Computed values

Task: estimate the DFT-r2SCAN result for In2AlP3 in Cmc21.
Answer: calculated density 4.061 g cm⁻³, mean nearest-neighbour distance 2.429 Å, unit-cell edge length a 12.18 Å, cell parameter along the b axis 7.036 Å, lattice parameter c 6.670 Å and average distance from the P site to the atoms in its nearest-neighbour shell 2.372 Å

Q: What does DFT-r2SCAN give for In2Ga2NSb3 in P3m1?
A: The calculated density is 5.808 g cm⁻³, the mean nearest-neighbour distance is 2.476 Å, the unit-cell edge length a is 4.203 Å, the lattice parameter c is 13.99 Å and the average nearest-neighbor distance at the 4-coordinate Ga site is 2.616 Å.

Task: estimate the DFT-r2SCAN result for PbSc in Cmcm, #63.
Answer: calculated density 8.319 g cm⁻³, mean nearest-neighbour distance 2.981 Å, unit-cell edge length a 4.260 Å, cell parameter along the b axis 11.11 Å, lattice parameter c 4.255 Å and average nearest-neighbor distance at the 9-coordinate Pb site 3.126 Å

In experiments on MgNi2Sb (Fm-3m), a = 6.05 Å (L2_1).
Task: estimate the DFT-r2SCAN result for MgNi2Sb in Fm-3m, #225.
Answer: calculated density 7.666 g cm⁻³, mean nearest-neighbour distance 2.646 Å, unit-cell edge length a 6.111 Å and average nearest-neighbor distance at the 8-coordinate Mg site 2.646 Å

Task: estimate the DFT-r2SCAN result for BAl3P3As in Pmm2, #25.
Answer: calculated density 2.883 g cm⁻³, mean nearest-neighbour distance 2.270 Å, unit-cell edge length a 3.707 Å, cell parameter along the b axis 3.708 Å, lattice parameter c 10.88 Å and average nearest-neighbor distance at the 4-coordinate B site 2.140 Å

Task: estimate the DFT-r2SCAN result for Hf2LiN3 in P-3m1, #164.
Answer: calculated density 9.816 g cm⁻³, mean nearest-neighbour distance 2.177 Å, unit-cell edge length a 3.206 Å, lattice parameter c 7.713 Å and average nearest-neighbor distance at the 6-coordinate Li site 2.358 Å

Task: estimate the DFT-HSE06 result for ZrCaP2O8 in P-3m1, #164.
Answer: calculated density 3.342 g cm⁻³, mean nearest-neighbour distance 1.657 Å, unit-cell edge length a 5.216 Å, lattice parameter c 6.775 Å and average nearest-neighbor distance at the 12-coordinate Ca site 2.800 Å

Q: What does DFT-r2SCAN give for InCuRhMg in Pmmm, #47?
A: The calculated density is 8.103 g cm⁻³, the mean nearest-neighbour distance is 2.722 Å, the unit-cell edge length a is 3.302 Å, the cell parameter along the b axis is 4.329 Å, the lattice parameter c is 4.381 Å and the average nearest-neighbor distance at the 12-coordinate In site is 2.848 Å.

When PbWO4 (I41/a) is measured, the density is 8.28 g/cm³ (tetragonal) and a = 5.451, c = 12.034 Å (scheelite type).
Q: What does DFT-HSE06 give for scheelite-type lead(II) tungstate in I4_1/a, #88?
A: The calculated density is 8.247 g cm⁻³, the mean nearest-neighbour distance is 1.921 Å, the unit-cell edge length a is 5.498 Å, the lattice parameter c is 12.12 Å and the average nearest-neighbor distance at the 8-coordinate Pb site is 2.650 Å.

Q: What does DFT-PBEsol give for Ba2Zn3Ga in Pmm2?
A: The calculated density is 5.525 g cm⁻³, the mean nearest-neighbour distance is 2.892 Å, the unit-cell edge length a is 4.514 Å, the cell parameter along the b axis is 4.542 Å, the lattice parameter c is 7.924 Å and the average nearest-neighbor distance at the 3-coordinate Zn site is 2.642 Å.

Task: estimate the DFT-HSE06 result for Sr3CaS3O in P4/mmm.
Answer: calculated density 3.529 g cm⁻³, mean nearest-neighbour distance 2.883 Å, unit-cell edge length a 5.766 Å, lattice parameter c 5.874 Å, mean nearest-neighbour (NN) distance of oxygen for a coordination number of 6 2.901 Å and mean nearest-neighbour (NN) distance of sulfur for a coordination number of 6 2.901 Å

Task: estimate the DFT-r2SCAN result for Al3MoTi2 in Cmmm, #65.
Answer: calculated density 4.838 g cm⁻³, mean nearest-neighbour distance 2.700 Å, unit-cell edge length a 4.061 Å, cell parameter along the b axis 10.94 Å, lattice parameter c 4.212 Å and average nearest-neighbor distance at the 12-coordinate Mo site 2.795 Å

Q: What does DFT-r2SCAN give for Ga2RuHf3 in P4/mmm, #123?
A: The calculated density is 12.12 g cm⁻³, the mean nearest-neighbour distance is 2.841 Å, the unit-cell edge length a is 3.422 Å, the lattice parameter c is 9.078 Å and the average nearest-neighbor distance at the 8-coordinate Ga site is 2.864 Å.

Q: What does DFT-r2SCAN give for La2CaSe4 in Fd-3m, #227?
A: The calculated density is 4.359 g cm⁻³, the mean nearest-neighbour distance is 2.911 Å, the unit-cell edge length a is 12.45 Å and the average nearest-neighbor distance at the 4-coordinate Ca site is 2.868 Å.

Task: estimate the r2SCAN+D3(BJ) result for PtSn2NbSe8 in P2/m, #10.
Answer: calculated density 6.472 g cm⁻³, mean nearest-neighbour distance 2.581 Å, unit-cell edge length a 6.025 Å, cell parameter along the b axis 7.446 Å, lattice parameter c 6.618 Å and conventional unit cell angle β 90.27 °

Q: What does DFT-r2SCAN give for Au2Ag4Y4CaSr in Imm2, #44?
A: The calculated density is 7.385 g cm⁻³, the mean nearest-neighbour distance is 3.091 Å, the unit-cell edge length a is 5.150 Å, the cell parameter along the b axis is 5.158 Å, the lattice parameter c is 22.15 Å and the mean nearest-neighbour (NN) distance of calcium for a coordination number of 14 is 3.475 Å.